Calculated properties

[DFT (r2SCAN)] orthorhombic CaSc2S4 (calcium scandium sulfide) in Pnma, no. 62: lattice thermal conductivity in its best direction at 300 K by the Boltzmann equation in r2SCAN = 5.36 W/(m K), rise in the lattice thermal conductivity in r2SCAN at 300 K with one isotope of each element = 0.94 %
[r2SCAN+rVV10] B3 MgTe: lattice thermal conductivity in its best direction at 300 K by the Boltzmann equation in r2SCAN = 15.26 W/(m K)
[r2SCAN+rVV10] NaCl-type MgSe: lattice thermal conductivity in its best direction at 300 K by the Boltzmann equation in r2SCAN = 12.14 W/(m K)
[DFT (r2SCAN)] pyrochlore Lu2Ge2O7 in Fd-3m: lattice thermal conductivity in its best direction at 300 K by the Boltzmann equation in r2SCAN = 4.42 W/(m K)
[r2SCAN+rVV10] hexagonal Al4SiC4: lattice thermal conductivity in its best direction at 300 K by the Boltzmann equation in r2SCAN = 33.59 W/(m K)
[DFT (r2SCAN)] 2H-CuAlO2 in P63/mmc: lattice thermal conductivity in its best direction at 300 K by the Boltzmann equation in r2SCAN = 78.62 W/(m K)
[DFT (r2SCAN)] LaYO2(O2) in P21/m, temperature: 300: lattice thermal conductivity in its best direction at 300 K by the Boltzmann equation in r2SCAN = 7.97 W/(m K), mean lattice thermal conductivity with one isotope of each element at 300 K by the Boltzmann equation in r2SCAN = 6.73 W/(m K), share of the heat-carrying phonons' scattering that is by four-phonon collisions at 300 K by the Boltzmann equation in r2SCAN = 4.5 %, free path beyond which half of the heat is carried at 300 K by the Boltzmann equation in r2SCAN = 35.2 nm, lattice thermal conductivity along a at 300 K by the Boltzmann equation in r2SCAN = 6.71 W/(m K), lattice thermal conductivity along b at 300 K by the Boltzmann equation in r2SCAN = 7.97 W/(m K)
[DFT (r2SCAN)] trigonal BaCa2O3 (barium calcium oxide) in P-3m1, no. 164, temperature: 300, grain: 1: lattice thermal conductivity in its best direction at 300 K by the Boltzmann equation in r2SCAN = 4.32 W/(m K), mean lattice thermal conductivity with one isotope of each element at 300 K by the Boltzmann equation in r2SCAN = 3.98 W/(m K), share of the heat-carrying phonons' scattering that is by four-phonon collisions at 300 K by the Boltzmann equation in r2SCAN = 10.1 %, free path beyond which half of the heat is carried at 300 K by the Boltzmann equation in r2SCAN = 9.2 nm, lattice thermal conductivity along a at 300 K by the Boltzmann equation in r2SCAN = 4.32 W/(m K), lattice thermal conductivity along b at 300 K by the Boltzmann equation in r2SCAN = 4.32 W/(m K)
[DFT (r2SCAN)] cubic ordered In0.125Ga0.875As in F-43m, no. 216: lattice thermal conductivity in its best direction at 300 K by the Boltzmann equation in r2SCAN = 24.94 W/(m K)
[DFT (r2SCAN)] shirokshinite (KNaMg2Si4O10F2): lattice thermal conductivity in its best direction at 300 K by the Boltzmann equation in r2SCAN = 11.71 W/(m K)
[DFT (r2SCAN)] monoclinic Hf2TiO6 (hafnium titanium oxide) in C2/c, no. 15, temperature: 300: lattice thermal conductivity in its best direction at 300 K by the Boltzmann equation in r2SCAN = 5.80 W/(m K), mean lattice thermal conductivity with one isotope of each element at 300 K by the Boltzmann equation in r2SCAN = 4.98 W/(m K), share of the heat-carrying phonons' scattering that is by four-phonon collisions at 300 K by the Boltzmann equation in r2SCAN = 3.7 %, free path beyond which half of the heat is carried at 300 K by the Boltzmann equation in r2SCAN = 17.6 nm, lattice thermal conductivity along a at 300 K by the Boltzmann equation in r2SCAN = 4.45 W/(m K), lattice thermal conductivity along b at 300 K by the Boltzmann equation in r2SCAN = 4.78 W/(m K)
[DFT (r2SCAN)] monoclinic Ti3SnO8 (titanium tin oxide) in P2, no. 3: lattice thermal conductivity in its best direction at 300 K by the Boltzmann equation in r2SCAN = 9.53 W/(m K)